With DFT-LDA, we obtain for purple plague (AuAl$_2$) a wavenumber of the lowest-lying optical phonon at the Brillouin zone centre (negative if imaginary) of 235.1 cm^-1. Calculations on ordered In$_{0.5}$Ga$_{0.5}$Sb (P3m1) (pressure: 3 GPa) with DFT (PBE) yield a wavenumber of the lowest-lying optical phonon at the Brillouin zone centre (negative if imaginary) of 57.25 cm^-1. Calculations on A15 Mo3Os (Pm-3n) (-2.4% biaxial strain in the (001) plane) with PET-OMat-S (machine-learned potential) yield a wavenumber of the lowest-lying optical phonon at the Brillouin zone centre (negative if imaginary) of 103.8 cm^-1. Calculations on ordered Ge$_{0.75}$Si$_{0.25}$ (P3m1) ((0001)-plane biaxial strain: -0.75%) with DFT-LDA yield a wavenumber of the lowest-lying optical phonon at the Brillouin zone centre (negative if imaginary) of 53.37 cm^-1. Calculations on TiCo$_2$Al (P4/mmm) ([001] axis strained by -2.4%, remaining dimensions unchanged) with SevenNet-0 (machine-learned potential) yield a wavenumber of the lowest-lying optical phonon at the Brillouin zone centre (negative if imaginary) of 128.2 cm^-1. With r2SCAN meta-GGA, we obtain for an ultrathin sheet of titanium(IV) sulfide a wavenumber of the lowest-lying optical phonon at the Brillouin zone centre (negative if imaginary) of 107.2 cm^-1. With GFN1-xTB (tight binding), we obtain for B$_2$NP (Cmm2) a wavenumber of the lowest-lying optical phonon at the Brillouin zone centre (negative if imaginary) of -167.2 cm^-1. Calculations on B2 CoAl (Pm-3m) (-1% uniaxial strain along [111]) with EAM (force field) yield a wavenumber of the lowest-lying optical phonon at the Brillouin zone centre (negative if imaginary) of 370.6 cm^-1. With PET-OMat-S (machine-learned potential), we obtain for InGa2N2Sb (I-4m2) a wavenumber of the lowest-lying optical phonon at the Brillouin zone centre (negative if imaginary) of 60.88 cm^-1. With DFT (PBEsol), we obtain for PZT 50/50 (P4/mmm) a wavenumber of the lowest-lying optical phonon at the Brillouin zone centre (negative if imaginary) of -208.7 cm^-1. With SevenNet-l3i5 (machine-learned potential), we obtain for Mn$_6$IrNiN$_2$ (Fm-3m) a wavenumber of the lowest-lying optical phonon at the Brillouin zone centre (negative if imaginary) of -61.11 cm^-1. With DFT (PBEsol), we obtain for ordered Si$_{0.5}$Ge$_{0.5}$ (P3m1) (+1.5% (0001) biaxial strain, out-of-plane dimension fixed) a wavenumber of the lowest-lying optical phonon at the Brillouin zone centre (negative if imaginary) of 70.14 cm^-1.